DFT results

formula, symmetry, system, functional, remark, result
monoclinic ZnNi4O5, C2/m, "(100)-oriented surface, film 8.5 angstroms in thickness", DFT-HSE06, not the ground state, IP 7.38 eV
monoclinic Ga5Mg, C2/m, "(110)-oriented surface, film 11.0 angstroms in thickness", DFT-PBEsol, -, surface energy γ 0.67 J/m2
YFBr2, Immm, "sheet, 3 layers", rVV10, -, cleavage energy 0.24 J/m2
LaInOSe2, Aem2, "(110) surface, 7.9 Å film", DFT-PBEsol, -, IP 5.38 eV
monoclinic IrCuCl6, C2/m, -, DFT-r2SCAN, -, electronic DOS in a window of about ±0.4 eV centered on the Fermi energy 0.433 states/eV per atom; degree of spin polarisation around EF -56.05 %; largest on-site spin moment 0.564 μ_B
rhombohedral MnB2GeO6, R-3, "Sn incorporated on the B sublattice (SnB), 1 out of 8", DFT-r2SCAN, "doubtful: the moment doesn't fit the electron count, so bands are partly filled on this k-mesh", net spin magnetization integrated over the cell 20.11 μ_B; largest on-site spin moment 4.396 μ_B
rhombohedral Au3Sb2, R-3m, "(11-20)-oriented surface, film 5.9 angstroms in thickness", rev-vdW-DF2, -, electronic DOS in a window of about ±0.2 eV centered on the Fermi energy 0.493 states/eV per atom
monoclinic BeSnCdSe3, P21/m, -, PET-OMat-S (machine-learned potential), -, Debye characteristic temperature from elastic data 178.5 K